Se on Si's site in diamond cubic Si in Fd-3m (charge +2, no free-carrier scattering) was studied in PBEsol (partly with r2SCAN force constants) + T-matrix and Boltzmann transport (remark: the same calculation in r2SCAN missed its lab check on dopants that give free carriers; from a small supercell, whose images affect the defect strongly), where its threshold defect concentration (10% decrease in lattice thermal conductivity κ_lat, 300 K) equals 7.6e+18 cm^-3 and its threshold defect concentration (50% decrease in lattice thermal conductivity κ_lat, 300 K) equals 1.6e+20 cm^-3.